Computed values

crystal & space group & case & functional & remark & result \\
\hline
polar o-phase (Pca21) HfO2 (001) film with 6 layers of metal ions and vacuum on both sides & - & polar axis ∥ c, 1×2 cell (52 Å²), OH⁻ adsorption on the (+) face and H⁺ adsorption on the (−) face, 3 each per cell & r2SCAN on r2SCAN+rVV10 geometries & not checked against measurements; includes the effect of the field from its faces' net charge & surface excess energy per unit area relative to the parent crystal and gaseous H2O at 0 K, averaged over both sides 0.862 J m⁻²; energy with respect to the bulk monoclinic (P21/c) phase and isolated H2O at 0 K 296.7 meV per cation \\
polar o-ZrO2 with 6.25% of the cations replaced by Gd and 1.56% of the O sites left vacant as compensation & - & (001) layer under equibiaxial strain of 0%, one Zr30Gd2O63 special quasi-random cell, domain-wall-free switching through Pbcm with oxygen displaced across the cation layers & DFT (PBEsol) & the same calculation in r2SCAN+rVV10 missed its lab check; real films switch at far lower fields & theoretical intrinsic coercivity from the steepest slope of the polarization-reversal path, forward 16.4 MV/cm; intrinsic coercive field from the maximum slope of the switching path, backward 15.0 MV/cm \\
Si-O cleavage by aqueous HO2⁻ (O-O bond preserved) in a Si(OSiH3)F2-OSiH3 cluster representing SiO2 & - & plus 3 explicit H2O, etchant conc. 1 M, proceeding associatively on a path other than the lowest found & r2SCAN-D4/SMD//B3LYP-D4 & this method missed its lab check; rough, as a constrained structure stands in for a saddle & ΔG‡(25 °C, largest rise from reactants or any earlier minimum) 58.5 kJ/mol \\
Si3N4/Al0.25Ga0.75N structure with polar interfaces & - & Al atom (bonded to 3 N at 1.92 to 1.93 Å; 0.0 Å from the defect's centre; 0.7 Å into the Al0.25Ga0.75N from the interface at the metal face (0001) of Al0.25Ga0.75N) at an Al dangling bond (backed by three N) (charge 0; spin moment 1 μB; 0.7 Å into the Al0.25Ga0.75N from the interface at the metal face (0001) of Al0.25Ga0.75N) in a stack & HSE06 ΔSCF & atoms' shifts narrowly missed their lab check; one small model of the interface; the mean of any spin-split line; the frozen core made Al's shifts 12% off in test molecules & defect-induced shift in the Al 2p binding energy of the same atom 0.14 eV \\
antiphase boundary on (0 0 1) with displacement vector 1/2[1 -1 0] in L12 Al3Lu & - & - & RPBE & not checked against measurements & γ_APB 0.319 J m⁻² \\
Sr substituting for Hf paired with an O vacancy at the 180° domain wall on (100) in polar orthorhombic (Pca2₁) HfO2 & - & with the tetragonal pattern reversed and the polar layers in register, charge 0, defect at (0, 0, 0) and (0.25, -0.25, 0.25) of the non-polar parent's cell, 3-fold O site, one defect per 51 Å² of wall, wall moving with oxygen crossing the cation plane & HSE06 on r2SCAN+rVV10 geometries & not checked against measurements; the wall slides freely from some places; the top may be too high, as the path runs back on itself & maximum cumulative energy rise as the domain wall passes the defect, easier direction 1.544 eV; highest overall energy barrier for domain-wall motion past the defect in the harder direction 1.556 eV \\
substitutional Cl_O in the a-HfO2-based stack between W(110) electrodes, O excess 6.2 nm⁻² & - & 1.6 Å from the terminating plane of the electrode at interface 1, local bonding 1 Hf + 2 W, density per area 8.8×10¹³ cm⁻² & r2SCAN meta-GGA & one site in one model; includes a wider rearrangement of the stack; only its sign was checked against measurements & change in the barrier to electrons at the gate electrode (positive when the effective work function goes up) -0.11 eV \\
amorphous multicomponent oxide with In, Ga and Zn cations in a mole ratio of 3:1:2 & - & O atom (bonded to 1 In, 1 Ga and 2 Zn; 2.83 Å from the defect) at interstitial H (charge +1; as a hydroxyl; nearest metals Zn at 2.3 Å, Zn at 2.3 Å, Zn at 2.5 Å, In at 2.6 Å and In at 2.7 Å) & HSE06 on r2SCAN geometries & such values missed their lab check; a learned potential made the glass & electric quadrupole coupling constant C_Q of the O-17 nucleus -3.54 MHz \\
a single Ir adatom on Rh(100) & - & - & transition-state theory on r2SCAN+rVV10 & this method missed its lab check on barriers; the program warned about an electronic state; functionals disagree on its spin; the prefactor is assumed, and may be tenfold off & site-exchange rate per path with a top-layer atom, 25 °C 0.00066 s⁻¹; site-exchange rate per path with a top-layer atom, 100 °C 0.87 s⁻¹; site-exchange rate per path with a top-layer atom, 250 °C 3100 s⁻¹; site-exchange rate per path with a top-layer atom, 400 °C 290000 s⁻¹ \\
methylated amorphous SiO2 as a model for SiOCH, with 2.8 Si–CH3 nm⁻² and 1.4 OH nm⁻² & - & B2H6 adsorbed, in-plane cell area 1.45 nm² & transition-state theory on optB88-vdW//r2SCAN+rVV10 & not checked against measurements; one patch of a glass that a learned potential made; the slab may have a lower form & Arrhenius activation energy of molecular desorption at 250 °C 0.44 eV; log10 of the molecular desorption rate constant in s⁻¹ at 150 °C 9.5; log10 of the molecular desorption rate constant in s⁻¹ at 250 °C 10.5; log10 of the molecular desorption rate constant in s⁻¹ at 350 °C 11.2; log10 of the molecular desorption rate constant in s⁻¹ at 450 °C 11.6 \\
reaction Ru(acac)2(CO)2* → Ru(acac)2(CO)* + CO* on Al-terminated RuAl(100) precovered with 1.9 acac per nm² & - & 1.61 nm² cell, acac: acetylacetonate & harmonic transition-state theory on r2SCAN+rVV10//rev-vdW-DF2 & the same calculation in rev-vdW-DF2 missed its lab check on clean surfaces' barriers; the barrier may be too high, as the path starts above the reactants' lowest state; the saddle has no imaginary mode on a rigid slab; any barrier to entering the layer is left out; may be too fast, as any rise to the separated fragments isn't counted & log10 of the reactive uptake coefficient at 300 °C, excluding site blocking by the layer 0.0 \\
the reaction Ru(chd)(CO)3(g) → Ru(s) + 11/2 C(s) + 3/2 CO2(g) + 2 CH4(g) & - & chd: 1,3-cyclohexadiene & optB88-vdW//rev-vdW-DF2 & this method missed its lab check, putting depositions too far uphill & reaction energy (electronic) -3.59 eV; ΔrG at 200 °C, pi = 1 bar for every gas -4.96 eV; ΔrG at 300 °C, pi = 1 bar for every gas -5.23 eV; ΔrG at 400 °C, pi = 1 bar for every gas -5.48 eV \\
*SiHBr → *SiH + *Br on TaSi2(10-12) (Si-terminated) & - & - & harmonic transition-state theory on rev-vdW-DF2 & this method missed its lab check on barriers; the surface itself rearranges & log10(kf/s⁻¹) at 200 °C 6.6; log10(kf/s⁻¹) at 300 °C 7.8; log10(kf/s⁻¹) at 400 °C 8.6 \\
free-standing monolayer 2H-MoTe2 with Mo replacing Te next to a vacancy of Te in the opposite Te plane & - & - & r2SCAN+rVV10 & such values missed their lab check & (2+/1+) charge transition level above the VBM -0.53 eV; (2+/1+) charge transition level below the CBM 1.70 eV; ε(+2/+1) − E_vac -5.61 eV; (1+/0) charge transition level above the VBM 0.14 eV; (1+/0) charge transition level below the CBM 1.03 eV; ε(+1/0) − E_vac -4.93 eV \\
Mo(110), with half a layer of O in threefold hollows (2×1) & - & O atom (bonded to C; O-C 1.13 Å) of intact adsorbed Mo(CO)6, coverage 0.89 per nm² & r2SCAN on r2SCAN+rVV10 geometries & at best metastable, as a reacted form is lower & ground-state q_Bader(O) -1.11 e; O Bader charge (core-hole state, incl. hole charge) -0.72 e; Bader electrons gained by the adsorbate upon core-hole creation (overestimates the charge transfer) 0.81 \\
LaRu2Si2 & I4/mmm & r2SCAN structure & LAK + Boltzmann transport with a constant mean free path & the same calculation in r2SCAN missed its lab check; so anisotropic that a polycrystal's value can lie far from the mean & effective carrier density derived from the magnitude of the averaged Hall coefficient at 295 K 2.50 ×10²² cm⁻³; Hall mobility at 295 K divided by the mean free path in nm 1.51 cm²/(V s) \\
zinc-blende gallium arsenide & - & H incorporated on the As sublattice, net charge +2, off-centre H in the optimised geometry & DFT (PBEsol) & rough, as an atom is too loosely held to be harmonic & H–Ga bond-stretching force constant (closest Ga atom among the neighbours of H and of its original site) 8.5 eV/Å²; H–Ga bond-stretching force constant (2nd to 4th closest Ga atoms among the neighbours of H and of its original site) -0.5 eV/Å² \\
two-atom system of uncharged Ca and Bi in free space & - & energies in the center-of-mass system, collision at zero impact parameter, lowest state found & scalar-relativistic Hartree-Fock & not checked against measurements; lacks spin-orbit coupling, which matters here & distance of closest approach at 1 eV 2.562 angstrom; distance of closest approach at 3 eV 2.286 angstrom; distance of closest approach at 10 eV 1.901 angstrom; distance of closest approach at 30 eV 1.552 angstrom; distance of closest approach at 100 eV 1.203 angstrom \\
tantalum boride (Ta3B2) & P4/mbm & - & RPBE & not checked against measurements & a-axis ρ₀λ figure of merit in the constant-mean-free-path approximation 18.2 ×10⁻¹⁶ Ω m²; product of bulk resistivity and electron mean free path for current along c, with constant mean free path 11.5 ×10⁻¹⁶ Ω m²; (ρ₀λ)_avg, average over transport directions, constant mean free path 15.2 ×10⁻¹⁶ Ω m² \\
Si(110) covered with hydrogen except at the reacting site & - & band of the Ge-Cl stretch of Cl bonded to Ge (mixed with the motion of the slab's own bonds; one mode per cell) at the reacting site after the step SiH2Cl2(g) → SiH2Cl* + Cl* (at two bonded surface atoms (bare Ge and bare Ge)), 1.3 nm² per periodic cell & rev-vdW-DF2 & not checked against measurements; the product may have lower forms; less sure, as it couples to atoms that were held & per-cell infrared absorption intensity for light polarized normal to the surface 2.9 km/mol \\
the gas-phase dissociation SiH(NsBu2) → Si(NsBu2) + H & - & - & r2SCAN-D4//ωB97X-D3(BJ) & not checked against measurements & bond cleavage energy at 0 K 3.09 eV \\
cubic Laves phase ScNi2 & - & r2SCAN-relaxed structure & HSE06 hybrid DFT & - & areal ballistic conductance for transport normal to the (001) plane 0.501 ×10¹⁵ S/m²; areal ballistic conductance for transport normal to the (110) plane 0.513 ×10¹⁵ S/m²; areal ballistic conductance for transport normal to the (111) plane 0.522 ×10¹⁵ S/m² \\
gaseous SeHBr & - & name: bromohydridoselenium & B2GP-PLYP-D3(BJ)//ωB97X-D3(BJ) & not checked against measurements; spin-contaminated & anion VDE 3.13 eV \\
amorphous In-Zn-O with In:Zn = 1:3 & - & O atom (bonded to 3 In and 2 Zn at 2.04 to 2.56 Å), sample 4, generated by quenching, no defect introduced & r2SCAN with semicore states & such values missed their lab check; a learned potential made the glass & electric quadrupole coupling constant C_Q of the O-17 nucleus 1.07 MHz \\